DFT results

When the ε-Au3In (001) surface (10.3 Å film) is calculated with DFT (r2SCAN), the density of states N(E) averaged over approximately EF ± 0.2 eV is 0.320 states/eV per atom.
When a 2D sheet of HfSn2S6 in P-31m, trigonal (1 layer) is calculated with HSE06+D3, the computed Eg^dir is 2.130 eV.
When the (001) surface of NbCoGe in Pnma (3.5 Å film) is calculated with hybrid DFT (HSE06), the density of states N(E) averaged over approximately EF ± 0.2 eV is 0.616 states/eV per atom.
We ran DFT (PBEsol) on the Ca2AgGaN (001) surface in P2_1/m, monoclinic (14.7 Å film) and found that its density of states N(E) averaged over approximately EF ± 0.2 eV is 0.375 states/eV per atom.